Simulation summary

We ran TM on the As3 B5 Sb2 (100) surface in C2 (3.9 Å film) (remark: doubtful: it includes the strain energy of another functional's geometry) and found that its surface energy per unit area is 1.62 J/m².
When Al1 V7 in Cmmm is calculated with GAM, the density of states within about 0.4 eV of the Fermi energy is 1.289 states/eV per atom.